Crystal, Symmetry, System, Functional, Remark, Result
Al, Fm-3m, "B step (close-packed, with a triangular microfacet) on the (111) surface, unreconstructed, one layer high, from the vicinal (775) surface with terraces 15.6 Å wide", RPBE on rescaled PBEsol geometries, "rough, as it depends on the slab's thickness; such dipoles came out smaller than the few measured ones", step dipole moment per repeat unit (positive when it reduces the work function) -0.017 D
SiO2(101) (α-cristobalite) with a surface Cl density of 4.9 nm⁻², -, "recoil ejection of Cl from the surface, topmost Cl, bonded to 1 surface Si atom, initial velocity along the outward normal, 1.63 nm² supercell, T = 0 K", r2SCAN+rVV10 on r2SCAN geometries, not checked against measurements, unrelaxed removal energy of neutral Cl (all atoms fixed) 5.12 eV
CH2 adsorbed on Co/Si-terminated CoSi(100), -, -, rev-vdW-DF2, this method missed its lab check, formation energy w.r.t. CH4(g) + H2(g) 0.84 eV
clean TiN (100) facet, -, "MoO2Cl2 adsorbed on a full inhibitor layer of 1,3-dimethylimidazol-2-ylidene (bound by IMe → C5H7N2* + ½ H2; 3.4 per nm²), less one molecule per cell,, simulation cell cross-section 1.78 nm²", transition-state theory on optB88-vdW//r2SCAN+rVV10, not checked against measurements; its electronic state is in doubt; with estimated vibrations, Arrhenius parameter Ea of molecular desorption at 400 °C 4.29 eV; log10 of the rate constant for non-dissociative desorption in s⁻¹ at 250 °C -22.3; log10 of the rate constant for non-dissociative desorption in s⁻¹ at 400 °C -13.0; log10 of the rate constant for non-dissociative desorption in s⁻¹ at 550 °C -7.2